First-principles data

A freestanding 0.44-nm-thick (100)-oriented thin film of Ru2Si (Pnma) (10 atomic planes, Ru termination top and bottom, bulk-truncated d12(Ru–Si) = 0.18 Å, 300 K, I ∥ [010]) was studied in RPBE on rescaled r²SCAN geometries (remark: not checked against measurements; functionals differ widely on its moments), where its ballistic electrical conductance per unit transverse length equals 4.92 G₀/nm, its ballistic conductance per unit area equals 0.859 ×10¹⁵ S/m², its conductance per unit cross section relative to bulk in the ballistic limit equals 1.16, its σ/σ_bulk (same constant τ) equals 0.893 and its percentage of ballistic conductance carried by majority-spin electrons equals 46 %.
Within LAK on r²SCAN geometries, an O atom (bonded to 1 In, 1 Ga and 1 Zn; 2.91 Å from the defect) at an O vacancy holding two H (charge +2; as one H on metal and a hydroxyl; the missing O was bonded to 1 In and 3 Zn; nearest metals Zn at 1.9 Å, Zn at 2.0 Å, Zn at 2.4 Å, In at 2.6 Å and Ga at 3.1 Å) in amorphous 1:1:4 indium-gallium-zinc oxide (remark: such values missed their lab check; a learned potential made the glass) is found to have a C_Q(¹⁷O) of 5.00 MHz.
Within r2SCAN meta-GGA, the In-Zn pair (In on Ag's site and Zn on Ag's site) in Ag (Fm-3m) (108-site supercell) is found to have an In–Zn distance in the lowest-energy configuration found of 5.03 Å.
Within r2SCAN meta-GGA, cation-codoped polar orthorhombic ZrO2 containing La (3.12% of cation sites) and Nb (3.12% of cation sites) (zero stress, single Zr30LaNbO64 SQS, homogeneous polarization switching via Pbcm, O ions crossing the cation planes) (remark: the same calculation in r2SCAN+rVV10 missed its lab check; real films switch at far lower fields) is found to have an ideal coercive field from the steepest point of the switching energy profile, forward of 14.6 MV/cm and an intrinsic coercive field for backward switching, from the steepest slope of the energy path of 14.6 MV/cm.
The reaction Si-H + H2S → Si-SH + H2 of one molecule with one Si-H bond in non-crystalline SiCN hydrogenated to 39 at.% H (cell formula Si36N22C28H54) (r(Si–H) = 1.5 Å, one bond selected for low ETS, attacked Si CN = 2 (H) + 1 (N) + 1 (C), leaving H CN = 1 (Si)) was studied in r²SCAN on r²SCAN+rVV10 geometries (remark: barely checked against measurements; the glass is a bond-switching model; probably about 0.2 eV too low, to judge by coupled cluster on molecules), where its transition state energy ETS (referenced to the free gas and pristine glass) equals 1.64 eV and its Ea (from the molecule's lowest state next to the bond) equals 1.81 eV.
Within transition-state theory on rev-vdW-DF2//r²SCAN+rVV10, the reaction MoOF5* + H2 → MoHF5(OH)* on amorphous TiO2 with 4.1 OH per nm², carrying the product of O-H* + MoF6 → O-MoF5* + HF (with that O pulled off the surface in the product's settled form) (1.46 nm² supercell, gas pressure 10 Pa) (remark: not checked against measurements; one patch of a glass that a learned potential made; the precursor's own reaction is doubtful; the reference surface relaxed to a lower form; with estimated vibrations) is found to have a log10 of the surface reaction rate constant relative to the adsorbed state, k in s⁻¹, T = 250 °C of -11.3.
a 2-atom Cu cluster on monolayer MoSe2 (lowest form found, unreacted with the surface) was studied in r²SCAN+rVV10 (remark: this method missed its lab check), where its island binding energy per atom with respect to well-separated adatoms (> 0 if bound) equals 0.32 eV, its ΔE for detaching one adatom to infinite separation on the surface equals 0.64 eV, its energy per atom above the bulk-metal reference equals 2.20 eV and its Eb/n relative to isolated gas-phase atoms (positive = bound) equals 1.94 eV.
Within r²SCAN on r²SCAN+rVV10 geometries, a surface N atom (bonded to 2 H and Si, and to Hf of the adsorbate; donating an H bond to N; level with the adsorbate-free surface's top heavy atom; one of 3 alike) beside the adsorbed product of the step N-H* + HfCl4 → N-HfCl3* + HCl on β-Si3N4(0001) (6.0 NH2/nm², 6.0 NH/nm²) (surface coverage 0.67 nm⁻²) (remark: the product may have lower forms) is found to have a N Bader charge (ground state) of -1.65 e, a Bader charge of N with the core hole (hole charge included) of -1.48 e and an initial-state N 1s CLS range over like atoms (max − min) of 0.28 eV.